Calculated properties

| crystal | case | functional | shortest bond from adsorbate Ru to surface Ru [Å] | shortest bond from adsorbate O to surface Ru [Å] | shortest bond from adsorbate C to surface Ru [Å] | longest Ru-O bond length within the adsorbate [Å] | longest O-C bond length within the adsorbate [Å] | longest C-C bond length within the adsorbate [Å] |
|---|---|---|---|---|---|---|---|---|
| RuO(hexafluoroacetylacetonate) adsorbed on Ru(0001) | hfac: hexafluoroacetylacetonate | rev-vdW-DF2 | 2.31 | 2.02 | 2.11 | 1.96 | 1.38 | 1.53 |